{"formula": "CuSrTeO5", "sg": "C2/c, No. 15", "xc": "r2SCAN meta-GGA", "electron effective mass [m_0]": 5.30}
{"formula": "Ga4Pr9", "sg": "I4/m, No. 87", "xc": "r2SCAN meta-GGA", "shear modulus G [GPa]": 21.6, "Young's modulus of elasticity [GPa]": 55.7, "negative ratio of transverse to axial strain": 0.29, "calculated density [g/cc]": 6.60, "K [GPa]": 44.3, "universal anisotropic index": 0.56}
{"formula": "trirutile-type Fe2LiF6", "xc": "r2SCAN with spin–orbit coupling", "orbital contribution to the Fe magnetic moment with spins oriented along the c axis [μB]": 0.035, "orbital moment of Fe for a-axis magnetisation [μB]": 0.028}
{"formula": "Ir2CoCr", "sg": "Pmm2, No. 25", "xc": "r2SCAN meta-GGA", "Cr local moment [μB]": -2.24, "Co local moment [μB]": 1.90}
{"formula": "CuPd3", "sg": "P6_3/mmc, No. 194", "xc": "r2SCAN meta-GGA", "Pd local moment [μB]": 0.14}
{"formula": "Sn2Mn3", "sg": "Pnma, No. 62", "xc": "r2SCAN meta-GGA", "elastic stiffness C11 [GPa]": 148, "elastic stiffness C12 [GPa]": 29.6, "elastic stiffness C13 [GPa]": 40.5, "elastic stiffness C22 [GPa]": 155, "elastic stiffness C23 [GPa]": 33.1, "elastic stiffness C33 [GPa]": 126}
{"formula": "CaGeO3", "sg": "R-3, No. 148", "xc": "r2SCAN meta-GGA", "minimum Ge–O interatomic distance [Å]": 1.89, "minimum Ca–O interatomic distance [Å]": 2.24}
{"formula": "V2PtCaO8", "sg": "P-3m1, No. 164", "xc": "r2SCAN meta-GGA", "formation energy [eV/atom]": -2.19}